DFT results

According to HSE06 on r2SCAN geometries, an O atom (bonded to 3 Ga; 3.49 Å from the defect) at interstitial H (charge +1; as a hydroxyl; nearest metals Zn at 2.4 Å, Ga at 2.4 Å, Ga at 2.5 Å, Zn at 2.6 Å and Ga at 2.7 Å) in a-GaZnO (Ga:Zn = 2:1) (remark: such values missed their lab check; a learned potential made the glass) has a quadrupole coupling C_Q of ¹⁷O of 3.79 MHz.

At the LAK on r2SCAN geometries level, an O atom (bonded to 1 Ga and 2 Zn at 1.83 to 1.96 Å) in amorphous Ga-Zn oxide (Ga:Zn = 1:2) (defect-free, quenched sample 4) (remark: such values missed their lab check; a learned potential made the glass) shows a quadrupole coupling C_Q of ¹⁷O of 4.20 MHz.

According to r²SCAN, an O atom (bonded to 2 In and 1 Zn; 3.14 Å from the defect) at interstitial H (charge -1; as H on metal; nearest metals Zn at 1.7 Å, Ga at 1.9 Å, Zn at 2.4 Å, Ga at 2.5 Å and In at 3.4 Å) in a-InGaZnO (In:Ga:Zn = 1:2:1) (remark: such values missed their lab check; a learned potential made the glass; usually not the lowest form at this charge) has a quadrupole coupling C_Q of ¹⁷O of -3.90 MHz and a field-gradient asymmetry η of 0.88.

According to r²SCAN, an O atom (bonded to 1 In and 2 Ga; 2.96 Å from the defect) at an O vacancy with one H 2.1 Å away (charge -1; as H on metal; the missing O was bonded to 1 In and 2 Ga; the metals nearest to the vacant site are Ga at 1.6 Å, Ga at 1.6 Å, In at 2.3 Å, Ga at 3.5 Å and Ga at 3.8 Å) in a-InGaZnO (In:Ga:Zn = 2:3:1) (remark: such values missed their lab check; a learned potential made the glass; metals trap two of the electrons, and in HSE06 such forms are almost never as stable as charge +1; the sign means little, as η is near 1) has a quadrupole coupling C_Q of ¹⁷O of 4.39 MHz and a field-gradient asymmetry η of 0.93.

According to HSE06 on r2SCAN geometries, an O atom (bonded to 2 Ga and 1 Zn; 3.92 Å from the defect) at an O vacancy (charge +2; the missing O was bonded to 3 Ga; nearest metals Ga at 2.2 Å, Ga at 2.5 Å, Ga at 2.6 Å, Ga at 3.1 Å and Zn at 3.1 Å) in a-GaZnO (Ga:Zn = 5:1) (remark: such values missed their lab check; a learned potential made the glass; the sign means little, as η is near 1) has a quadrupole coupling C_Q of ¹⁷O of 4.05 MHz.

At the LAK on r2SCAN geometries level, an O atom (bonded to 4 Zn; 2.45 Å from the defect) at interstitial H (charge -1; as a hydroxyl; nearest metals Zn at 2.3 Å, Zn at 2.3 Å, Ga at 2.4 Å, Zn at 2.4 Å and Zn at 2.6 Å) in a-GaZnO (Ga:Zn = 1:5) (remark: such values missed their lab check; a learned potential made the glass; it may ionize in a larger cell; metals trap two of the electrons, and in HSE06 such forms are almost never as stable as charge +1) shows a quadrupole coupling C_Q of ¹⁷O of -1.77 MHz.

At the r2SCAN with semicore states level, an O atom (bonded to 1 In, 1 Ga and 1 Zn at 1.81 to 2.13 Å) in a-InGaZnO (In:Ga:Zn = 1:3:6) (quenched structure 5, no defects) (remark: such values missed their lab check; a learned potential made the glass; the sign means little, as η is near 1) shows a quadrupole coupling C_Q of ¹⁷O of -3.83 MHz.

According to r2SCAN with semicore states, an O atom (bonded to 1 In, 1 Ga and 2 Zn at 1.89 to 2.13 Å) in a-InGaZnO (In:Ga:Zn = 3:2:1) (quenched structure 8, no defects) (remark: such values missed their lab check; a learned potential made the glass) has a quadrupole coupling C_Q of ¹⁷O of 2.58 MHz.

According to r²SCAN, an O atom (neighbours Ga at 1.87 Å (which has 4 O), Ga at 1.91 Å (3 O), In at 2.20 Å (6 O); 1.95 Å from the defect) at an O vacancy holding one H (charge -1; as H on metal; the missing O was bonded to 3 Ga; nearest metals Ga at 1.6 Å, Ga at 1.8 Å, Ga at 2.5 Å, Ga at 3.4 Å and Ga at 3.6 Å) in a-InGaO (In:Ga = 1:5) (remark: such values missed their lab check; a learned potential made the glass; metals trap two of the electrons, and in HSE06 such forms are almost never as stable as charge +1) has a quadrupole coupling C_Q of ¹⁷O of 4.97 MHz and a field-gradient asymmetry η of 0.31.

According to r²SCAN, an O atom (bonded to 1 In and 3 Zn; to 1 In and 2 Zn without the defect; 3.19 Å from the defect) at interstitial H (charge +1; as a hydroxyl; nearest metals Zn at 2.5 Å, Zn at 2.6 Å, Zn at 2.6 Å, In at 2.6 Å and In at 2.8 Å) in a-InZnO (In:Zn = 1:1) (remark: such values missed their lab check; a learned potential made the glass; the sign means little, as η is near 1) has a quadrupole coupling C_Q of ¹⁷O of -3.66 MHz and a field-gradient asymmetry η of 1.

At the HSE06 on r2SCAN geometries level, an O atom (bonded to 2 Ga; 3.37 Å from the defect) at an O vacancy (charge 0; the missing O was bonded to 3 Ga; nearest metals Ga at 1.5 Å, Ga at 1.5 Å, Ga at 2.4 Å, Ga at 3.0 Å and Ga at 3.0 Å) in a-InGaO (In:Ga = 1:2) (remark: such values missed their lab check; a learned potential made the glass) shows a quadrupole coupling C_Q of ¹⁷O of -7.02 MHz.

At the LAK on r2SCAN geometries level, an O atom (bonded to 2 In and 2 Zn; 2.96 Å from the defect) at an O vacancy (charge 0; the missing O was bonded to 2 In, 1 Ga and 1 Zn; nearest metals In at 1.7 Å, Ga at 1.8 Å, In at 2.7 Å, Zn at 2.7 Å and Ga at 3.6 Å) in a-InGaZnO (In:Ga:Zn = 3:1:2) (remark: such values missed their lab check; a learned potential made the glass) shows a quadrupole coupling C_Q of ¹⁷O of -3.76 MHz.

At the r²SCAN level, an O atom (bonded to 2 In and 1 Ga; 3.37 Å from the defect) at an O vacancy holding one H (charge -1; as H on metal; the missing O was bonded to 2 In and 1 Zn; nearest metals In at 1.8 Å, In at 1.9 Å, Zn at 2.2 Å, Ga at 3.3 Å and Zn at 3.5 Å) in amorphous InGaZnO4 (cooled at 3 K/ps) (remark: such values missed their lab check; a learned potential made the glass; it may ionize in a larger cell; metals trap two of the electrons, and in HSE06 such forms are almost never as stable as charge +1) shows a quadrupole coupling C_Q of ¹⁷O of 5.59 MHz and a field-gradient asymmetry η of 0.45.

According to r²SCAN, an O atom (bonded to 1 In and 2 Ga; 3.18 Å from the defect) at interstitial H (charge -1; as a hydroxyl; nearest metals Ga at 2.3 Å, Zn at 2.6 Å, Ga at 2.6 Å, In at 2.8 Å and Zn at 2.9 Å) in a-InGaZnO (In:Ga:Zn = 1:4:1) (remark: such values missed their lab check; a learned potential made the glass; metals trap two of the electrons, and in HSE06 such forms are almost never as stable as charge +1; includes a lasting rearrangement of the glass) has a quadrupole coupling C_Q of ¹⁷O of 4.93 MHz and a field-gradient asymmetry η of 0.32.

According to r²SCAN, an O atom (bonded to 4 In; 3.09 Å from the defect) at an O vacancy holding two H (charge 0; as two H on metals; the missing O was bonded to 2 In and 2 Zn; nearest metals In at 2.1 Å, Zn at 2.3 Å, In at 2.4 Å, Zn at 2.6 Å and Zn at 3.7 Å) in a-InGaZnO (In:Ga:Zn = 5:1:3) (remark: such values missed their lab check; a learned potential made the glass) has a quadrupole coupling C_Q of ¹⁷O of -1.98 MHz and a field-gradient asymmetry η of 0.89.

According to LAK on r2SCAN geometries, an O atom (bonded to 3 In; 3.56 Å from the defect) at an O vacancy holding one H (charge -1; as H on metal; the missing O was bonded to 3 In and 1 Ga; nearest metals In at 1.8 Å, Ga at 1.9 Å, In at 2.4 Å, In at 2.8 Å and In at 3.4 Å) in amorphous In-Ga-Zn oxide (In:Ga:Zn = 10:1:1) (remark: such values missed their lab check; a learned potential made the glass; it may ionize in a larger cell; metals trap two of the electrons, and in HSE06 such forms are almost never as stable as charge +1) has a quadrupole coupling C_Q of ¹⁷O of 5.07 MHz.

According to LAK on r2SCAN geometries, an O atom (of a hydroxyl; neighbours Zn at 1.99 Å (which has 5 O), Zn at 2.03 Å (4 O), In at 2.57 Å (4 O); H at 0.994 Å; 0.99 Å from the defect) at interstitial H (charge -1; as a hydroxyl; nearest metals Zn at 2.4 Å, Zn at 2.4 Å, Zn at 2.7 Å, Zn at 2.7 Å and Zn at 3.0 Å) in amorphous In-Zn oxide (In:Zn = 1:5) (remark: such values missed their lab check; a learned potential made the glass; it may ionize in a larger cell; metals trap two of the electrons, and in HSE06 such forms are almost never as stable as charge +1; includes a lasting rearrangement of the glass; the sign means little, as η is near 1) has a quadrupole coupling C_Q of ¹⁷O of -4.21 MHz and a field-gradient asymmetry η of 0.82.

According to r²SCAN, an O atom (bonded to 1 In and 2 Zn; 3.43 Å from the defect) at an O vacancy holding one H (charge +1; as H on metal; the missing O was bonded to 2 In and 1 Ga; nearest metals In at 2.0 Å, Ga at 2.0 Å, In at 2.1 Å, Ga at 3.2 Å and Zn at 3.6 Å) in a-InGaZnO (In:Ga:Zn = 2:1:2) (remark: such values missed their lab check; a learned potential made the glass; includes a lasting rearrangement of the glass) has a quadrupole coupling C_Q of ¹⁷O of -1.49 MHz and a field-gradient asymmetry η of 0.76.

At the r²SCAN level, an O atom (bonded to 2 In and 2 Ga; 3.93 Å from the defect) at an O vacancy holding one H (charge +1; as H on metal; the missing O was bonded to 4 In; nearest metals In at 2.0 Å, In at 2.2 Å, In at 2.4 Å, In at 2.6 Å and In at 3.3 Å) in amorphous In-Ga oxide (In:Ga = 3:1) (remark: such values missed their lab check; a learned potential made the glass) shows a quadrupole coupling C_Q of ¹⁷O of 3.33 MHz and a field-gradient asymmetry η of 0.47.

According to HSE06 on r2SCAN geometries, an O atom (bonded to 3 In and 1 Zn; 2.94 Å from the defect) at an O vacancy (charge 0; the missing O was bonded to 3 In and 1 Zn; nearest metals In at 2.0 Å, In at 2.1 Å, In at 2.5 Å, Zn at 2.8 Å and In at 3.0 Å) in a-InZnO (In:Zn = 2:1) (remark: such values missed their lab check; a learned potential made the glass; it may ionize in a larger cell) has a quadrupole coupling C_Q of ¹⁷O of 2.50 MHz.

According to HSE06 on r2SCAN geometries, an O atom (of a hydroxyl; neighbours Ga at 1.88 Å (which has 4 O), Ga at 1.90 Å (4 O); H at 1.003 Å; 1.0 Å from the defect) at interstitial H (charge +1; as a hydroxyl; nearest metals Ga at 2.4 Å, Ga at 2.5 Å, Zn at 2.8 Å, Zn at 2.8 Å and Ga at 3.0 Å) in a-GaZnO (Ga:Zn = 1:1) (remark: such values missed their lab check; a learned potential made the glass) has a quadrupole coupling C_Q of ¹⁷O of 7.57 MHz and a field-gradient asymmetry η of 0.33.

According to r2SCAN with semicore states, an O atom (bonded to 2 In and 2 Zn at 2.03 to 2.32 Å) in a-InGaZnO (In:Ga:Zn = 2:1:3) (quenched structure 6, no defects) (remark: such values missed their lab check; a learned potential made the glass) has a quadrupole coupling C_Q of ¹⁷O of -2.55 MHz.

At the LAK on r2SCAN geometries level, an O atom (bonded to 1 In and 3 Zn; 3.43 Å from the defect) at an O vacancy (charge +2; the missing O was bonded to 4 Zn; nearest metals Zn at 1.8 Å, Zn at 1.9 Å, Zn at 2.0 Å, Zn at 2.1 Å and Zn at 3.0 Å) in amorphous In-Zn oxide (In:Zn = 1:3) (remark: such values missed their lab check; a learned potential made the glass; the sign means little, as η is near 1) shows a quadrupole coupling C_Q of ¹⁷O of -2.20 MHz.

At the HSE06 on r2SCAN geometries level, an O atom (bonded to 3 In and 1 Ga; to 2 In and 2 Ga without the defect; 2.36 Å from the defect) at an O vacancy (charge +2; the missing O was bonded to 3 In; nearest metals In at 2.3 Å, In at 2.5 Å, In at 2.8 Å, In at 3.0 Å and In at 3.1 Å) in amorphous In-Ga-Zn oxide (In:Ga:Zn = 4:1:1) (remark: such values missed their lab check; a learned potential made the glass) shows a quadrupole coupling C_Q of ¹⁷O of 3.37 MHz.

According to r2SCAN with semicore states, an O atom (bonded to 1 In, 1 Ga and 1 Zn at 1.80 to 2.25 Å) in a-InGaZnO (In:Ga:Zn = 1:1:2) (quenched structure 7, no defects) (remark: such values missed their lab check; a learned potential made the glass) has a quadrupole coupling C_Q of ¹⁷O of 4.86 MHz.

According to r²SCAN, an O atom (neighbours Zn at 1.91 Å (which has 4 O), Zn at 1.93 Å (4 O), In at 2.11 Å (4 O); 2.7 Å from the defect) at interstitial H (charge -1; as H on metal; nearest metals Zn at 1.7 Å, In at 1.9 Å, Zn at 2.2 Å, Zn at 3.3 Å and In at 3.5 Å) in a-InGaZnO (In:Ga:Zn = 5:1:6) (remark: such values missed their lab check; a learned potential made the glass; usually not the lowest form at this charge) has a quadrupole coupling C_Q of ¹⁷O of 4.37 MHz and a field-gradient asymmetry η of 0.35.

According to LAK on r2SCAN geometries, an O atom (bonded to 4 In; 3.23 Å from the defect) at an O vacancy with one H 2.9 Å away (charge -1; as H on metal; the missing O was bonded to 2 In, 1 Ga and 1 Zn; the metals nearest to the vacant site are Ga at 1.4 Å, In at 2.0 Å, In at 2.2 Å, Zn at 2.4 Å and Ga at 3.2 Å) in amorphous In-Ga-Zn oxide (In:Ga:Zn = 3:1:1) (remark: such values missed their lab check; a learned potential made the glass; the structure isn't a minimum in HSE06; it may ionize in a larger cell; metals trap two of the electrons, and in HSE06 such forms are almost never as stable as charge +1) has a quadrupole coupling C_Q of ¹⁷O of -2.31 MHz.

At the LAK on r2SCAN geometries level, an O atom (bonded to 2 In and 2 Zn; 3.44 Å from the defect) at an O vacancy (charge 0; the missing O was bonded to 2 In and 2 Zn; nearest metals In at 1.5 Å, Zn at 1.8 Å, Zn at 2.2 Å, Ga at 3.0 Å and In at 3.1 Å) in a-InGaZnO (In:Ga:Zn = 1:1:4) (remark: such values missed their lab check; a learned potential made the glass) shows a quadrupole coupling C_Q of ¹⁷O of -3.97 MHz.

According to LAK on r2SCAN geometries, an O atom (bonded to 1 In and 2 Ga; 3.43 Å from the defect) at interstitial H (charge -1; as H on metal; nearest metals In at 1.7 Å, Ga at 2.7 Å, In at 2.8 Å, Ga at 2.8 Å and Ga at 3.4 Å) in a-InGaO (In:Ga = 1:1) (remark: such values missed their lab check; a learned potential made the glass; usually not the lowest form at this charge) has a quadrupole coupling C_Q of ¹⁷O of 6.02 MHz.

According to LAK on r2SCAN geometries, an O atom (bonded to 3 In and 1 Ga at 1.96 to 2.25 Å) in a-InGaO (In:Ga = 2:1) (quenched structure 5, no defects) (remark: such values missed their lab check; a learned potential made the glass) has a quadrupole coupling C_Q of ¹⁷O of -2.04 MHz.